Calculated properties

Mg1 O1 (Fm-3m) / an optimally tuned hybrid / theoretical energy band gap 8.3 eV; vs measured: band gap 7.7 eV (direct, optical)
Cr2 O5 Ti1 (C2/c) / r2SCAN meta-GGA (remark: the crystal is unstable) / −ΔE_rxn with H2O(s) 0.57 eV per molecule